DFT results

* Ga2PtRhTi2 (P-6m2), +2.4% biaxial strain in the (0001) plane, other dimensions held: v2-sregTM N(E) within ~0.2 eV of EF 0.592 states/eV per atom